First-principles data

GGA-PBEsol run on MgGa2GeN4 (space group No. 82), V_Mg^0 center, 40-atom host supercell finished: total spin magnetic moment of the cell = 2 Bohr magnetons, max. atomic spin moment ms = 0.281 Bohr magnetons